DFT (PBEsol) gives FeGaAl (100) [I4mm, no. 107] (12.1 Å thick film) a largest atomic spin magnetic moment of 2.323 μ_B.

r²SCAN+rVV10 gives Ca5MnP4 (010) [Cm, no. 8] (6.1 Å thick film) (remark: not the ground state) a conduction band minimum below the vacuum level of 3.38 eV.

hybrid DFT (HSE06) predicts that a neutral native calcium interstitial in CaIn2SnTe4 [P2/m, no. 10] (supercell size: 32 atoms) has a density of states N(E) averaged over approximately E_F ± 0.4 eV of 0.309 states/eV per atom.

DFT (r2SCAN) gives SrZn2AlGe [C2, no. 5] a density of states N(E) averaged over approximately E_F ± 0.4 eV of 0.207 states/eV per atom.

PET-OMat-S (machine-learned potential) predicts that a neutral carbon-on-silicon antisite (next to 1 C) in SnSi4C2Ge3 [Cm, no. 8] (supercell size: 30 atoms, reference: pure elements) has an E_form of 1.64 eV.

DFT (r2SCAN) predicts that Cr3PtN [Pm-3m, no. 221] (remark: not the ground state; doubtful) has a density of states N(E) averaged over approximately E_F ± 0.4 eV of 1.220 states/eV per atom.

MGGAC gives Ag2CrBr6 [R-3] a density of states N(E) averaged over approximately E_F ± 0.2 eV of 0.740 states/eV per atom, an electron spin polarization in an energy window around E_F of 70.13 % and a largest atomic spin magnetic moment of 3.028 μ_B.

HSEsol gives LaAu3As2 (010) [P-1, no. 2] (14.1 Å thick film) a density of states N(E) averaged over approximately E_F ± 0.2 eV of 0.113 states/eV per atom.

PET-OMat-S (machine-learned potential) gives PbGe3STe3 [Cm, no. 8] a θ_D from the mean sound velocity of 152.5 K.

In the lab, undoped InGaO3 (β-Ga2O3 type, C2/m) shows a band gap of 3.3 eV (approximate). hybrid DFT (HSE06) gives an aluminum-for-indium substitution in hexagonal InGaO3 [P6_3/mmc, no. 194] (1 out of 8) a calculated largest spacing between adjacent energy levels near the Fermi level of 3.329 eV and a calculated energy of the lowest unoccupied state relative to the highest occupied state of 3.329 eV.

MACE-MPA-0 (machine-learned potential) gives a neutral antimony monovacancy (site 6 of 8) in In5Al3Sb8 [Cm, no. 8] (supercell size: 48 atoms, reference: pure elements) an E_form of 1.40 eV.

PET-OMat-S (machine-learned potential) gives AlIn3PAsSb2 [Amm2, no. 38] a Hill shear modulus of 24.18 GPa, a Young's modulus (Voigt–Reuss–Hill average) of 61.90 GPa, a highest zone-center phonon frequency of the computed cell of 313.2 cm-1, an energy of mixing ΔE_mix (reference states: Al4PAsSb2 and In4PAsSb2, both in space group Amm2) of 18.97 meV atom⁻¹, a Poisson's ratio ν_H in the Hill approximation of 0.280 and a Vickers hardness (empirical model) of 3.652 GPa.